Computed values

BaCaV2O6 in P-6m2; MACE-MPA-0 (machine-learned potential); wavenumber of the lowest-lying optical phonon at the Brillouin zone centre (negative if imaginary) -171.5 cm^-1
W₆PtAl in Pm-3; GGA-PBEsol; atomic volume 15 A^3/atom
Sc₃In₂Al₃N₈ in C2/m, sheared by +1.12% between the [100] and [010] axes; GGA-PBEsol (remark: doubtful: the differences between the cells may be largely numerical noise or rounding); average electron effective mass 0.54 m0
Cs₂Zn₃N₂Te in P6/mmm; MACE-MPA-0 (machine-learned potential); wavenumber of the lowest-lying optical phonon at the Brillouin zone centre (negative if imaginary) -70.12 cm^-1